Computed values

[r²SCAN+rVV10 with HSE06 band edges] cubic NaCl(110)/orthorhombic BaPdS2(110): ΔEv (film relative to the substrate) = -3.32 eV, ΔEc (film relative to the substrate) = 2.17 eV
[r²SCAN+rVV10 with HSE06 band edges] Fm-3m PbF2(110) on Pm-3m ScF3(110): ΔEv (film relative to the substrate) = 2.50 eV, ΔEc (film relative to the substrate) = -0.865 eV
[r²SCAN+rVV10 with HSE06 band edges] Im-3m Mo(111) on F-43m ZnS(111)B, fit 3 (remark: this method failed a lab check: a barrier's change between two metals on one substrate): n-type SBH = 1.42 eV, p-type SBH = 1.99 eV
[r²SCAN+rVV10] orthorhombic BaCO3(001) on orthorhombic AlInN2(010) [wurtzite (10-10)]: work per unit area to separate the interface into two free surfaces = 1.24 J/m^2, shortest interatomic distance across the interface = 2.26 Å, interfacial dipole energy = -3.10 eV
[r²SCAN+rVV10 with HSE06 band edges] tetragonal BiOI(001)/tetragonal ThOTe(001): ΔEv (film relative to the substrate) = -1.69 eV, ΔEc (film relative to the substrate) = -0.217 eV
[r²SCAN+rVV10] hexagonal WS2(0001) on MoSi2-type OsAl2(001): work per unit area to separate the interface into two free surfaces = 0.875 J/m^2, shortest interatomic distance across the interface = 2.45 Å, interfacial dipole energy = 1.22 eV
[r²SCAN+rVV10] tetragonal BaWO4(001) on tetragonal BaSrTi2O6(110) [perovskite (100)]: work per unit area to separate the interface into two free surfaces = 1.19 J/m^2, shortest interatomic distance across the interface = 2.17 Å, interfacial dipole energy = -0.673 eV
[r²SCAN+rVV10] rhombohedral LaAlO3(10-14) on cubic Si(110): work per unit area to separate the interface into two free surfaces = 2.11 J/m^2, shortest interatomic distance across the interface = 1.75 Å, interfacial dipole energy = -2.57 eV
[HSE06 + SOC] In0.875Ga0.125As0.4375P0.5625/In0.5Al0.5As0.375P0.625 heterojunction, (001) orientation, at the in-plane lattice constant of InP: ΔEv (first layer relative to the second layer) = 0.217 eV, calculated band gap Eg of the first layer = 0.939 eV
[a dielectric-dependent hybrid + SOC] β-Ga2O3/β-In0.25Al0.75GaO3 heterojunction, (−201) orientation, at the in-plane lattice constant of β-In0.25Al0.75GaO3 (remark: this method failed a lab check: barrier for holes): ΔEv (first layer relative to the second layer) = -0.0687 eV
[r2SCAN] Mn5Co4B2 in I4_1/amd: highest magnetic moment on any atom = 3.20 μ_B, magnetisation μ0M = 1.96 T, magnitude of the spin polarisation P at the Fermi energy = 62 %, energy of the lowest non-ferromagnetic order relative to the ferromagnetic state = 23 meV per magnetic atom
[r2SCAN] Al0.7Y0.3O0.91N0.39 on 4H-SiC (remark: a learned potential made the glass): density of the dielectric = 3.73 g/cc, ε_inf (insulator) = 3.60
[r²SCAN+rVV10] I41/amd YSi2(103) on R-3m KSmS2(10-14) (remark: this method failed a lab check: work of separation): work per unit area to separate the interface into two free surfaces = 0.546 J/m^2
[r²SCAN+rVV10] fluorite CaF2(110) on cubic CeO2(110), lattice match 2: work per unit area to separate the interface into two free surfaces = 2.01 J/m^2, shortest interatomic distance across the interface = 2.38 Å, interfacial dipole energy = 0.155 eV
[HSE06 + SOC] CdSe/MgS0.375Se0.625 on InP(001): ΔEc (second layer relative to the first layer) = 1.37 eV, ΔEv (first layer relative to the second layer) = 1.02 eV, calculated band gap Eg of the first layer = 1.30 eV, calculated band gap Eg of the second layer = 3.69 eV
[r2SCAN] Al2VO4 in P4_122: formation enthalpy = -2.99 eV per atom
[r²SCAN+rVV10 with HSE06 band edges] hexagonal AuSn(10-10) on a cubic CaS(100) substrate (remark: this method failed a lab check: a barrier's change between two metals on one substrate): n-type SBH = 1.35 eV, p-type SBH = 2.04 eV
[r²SCAN+rVV10] delafossite PtCoO2(0001) on WC-type ZrTe(11-20), lattice match 3: work per unit area to separate the interface into two free surfaces = 4.38 J/m^2, shortest interatomic distance across the interface = 2.48 Å, Φ(film) − Φ(substrate) = 1.31 eV
[r²SCAN+rVV10 with HSE06 band edges] Fm-3m YP(100) on Pm-3m BaSnO3(100), fit 2 (remark: this method failed a lab check: a barrier's change between two metals on one substrate): n-type SBH = -0.141 eV, p-type SBH = 2.73 eV
[HSE06 + SOC] In0.4375Al0.5Ga0.0625As/In0.125Ga0.875As0.125Sb0.875 heterojunction, (001) orientation, at the in-plane lattice constant of InP: ΔEc (second layer relative to the first layer) = 0.227 eV, ΔEv (first layer relative to the second layer) = -1.11 eV, calculated band gap Eg of the first layer = 1.40 eV, calculated band gap Eg of the second layer = 0.517 eV
[r²SCAN+rVV10] fcc Al(100) on tetragonal ZnP2(001): shortest interatomic distance across the interface = 2.46 Å, interfacial dipole energy = 0.249 eV
[r2SCAN] In3GaN4(110) in Pmn2_1: γ_surf = 1.59 J/m^2
[r²SCAN+rVV10 with HSE06 band edges] P-3m1 La2O2S(0001) on P-3m1 Ac2O3(0001): ΔEv (film relative to the substrate) = 0.541 eV, ΔEc (film relative to the substrate) = -0.257 eV
[r²SCAN+rVV10] brownmillerite-type Ca2Al2O5(010) on trigonal SrSb2O6(10-11): work per unit area to separate the interface into two free surfaces = 1.90 J/m^2, shortest interatomic distance across the interface = 1.86 Å, interfacial dipole energy = 0.486 eV